Calculated properties

GGA-PBEsol run on lanthanum monosilicate [C2/c, no. 15], (001) biaxial strain, ε = -3% finished: total (electronic + ionic) dielectric constant = 16
r²SCAN+D3(BJ) run on C2H6Hg [P21/c, no. 14], 1 GPa finished: mean atomic volume = 10 A^3/atom